Computed values

According to r²SCAN+rVV10 + harmonic transition-state theory on rescaled rev-vdW-DF2 geometries and vibrations, near-surface diffusion of S away from the bulk in Si/Ti-terminated TiSi(210) (axes b < c < a, 1.0 S atoms/nm², from its most stable site up to 2.15 Å deep to that on the surface) (remark: not checked against measurements; metastable, as a structure with a displaced host atom lies over 1 eV lower; the saddle leads to a state with a displaced host atom) has a log10 of the rate constant in s⁻¹ (200 °C) of 10.4, a log10 of the rate constant in s⁻¹ (300 °C) of 10.9 and a log10 of the rate constant in s⁻¹ (400 °C) of 11.2.